## RuCp2 adsorbed on bare Ge(111), with adatoms and rest atoms (2×2), coverage 0.60 per nm², intact
r2SCAN+rVV10 results
shortest Ru(adsorbate)-Ge(surface) bond length: 2.98 Å
largest Δd(Ru-C) on adsorption: 0.066 Å